pristine Al(111), surface Al atom (bonded to H and 9 Al; level with the adsorbate-free surface's top heavy atom) beside the adsorbed product of the step OMe* → H2C=O* + H* (earlier: OMe is adsorbed alone), surface concentration Γ = 0.91 nm⁻²
functional: RPBE ΔSCF on r2SCAN+rVV10 geometries
remark: its lab check passed, but had no case like this; the product may have lower forms
Al 2p3/2 core-level binding energy relative to EF (calibrated against one experimental peak): 72.78 eV
ΔBE(Al 2p3/2) vs. the substrate peak: 0.13 eV

hydroxylated (1-102) surface of α-Al2O3 with OH coverages of 4.1 nm⁻² (terminal) and 4.1 nm⁻² (bridging), surface Al atom (bonded to 5 O, and to S of the adsorbate; 1.5 Å below the adsorbate-free surface's top heavy atom) beside reacted EtSH (split into C2H5S (on Al) and H (on O)), surface concentration Γ = 0.82 nm⁻²
functional: HSE06 ΔSCF on r2SCAN+rVV10 geometries
remark: its lab check passed, but had no case like this; its calibration, in a metal, may not carry over; other products may be lower
Al 2p3/2 binding energy (referenced to the vacuum level of the adsorbate-free surface, calibrated to one measured line): 78.92 eV